| Compound | Symmetry | Theory | v_t (polycrystal) [km/s] | Debye temperature from elastic constants [K] |
|---|---|---|---|---|
| orthorhombic Al3As2Sb | Imm2, #44 | PBEsol | 2.999 | 340.7 |
| rhombohedral VFeF6 | R-3, #148 | PBEsol | 2.842 | 381.0 |
| rhombohedral Ni2Ag3 | R-3m, #166 | PBEsol | 2.260 | 312.3 |
| monoclinic Ga3NSbAs | Cc, #9 | PET-OMAD-S (machine-learned potential) | 2.776 | 339.8 |